Ta2C (space group P-3m1), F migration by the interstitial mechanism, at the highest saddle for diffusion in three dimensions, F next to 4 Ta and 1 C, host C displaced off the lattice sites by r²SCAN → shortest F-Ta interatomic distance 1.98 angstrom, shortest F-C interatomic distance 2.46 angstrom, distance from F to the nearest occupied ideal Ta lattice site 1.77 angstrom, distance from F to the nearest C vacancy 2.7 angstrom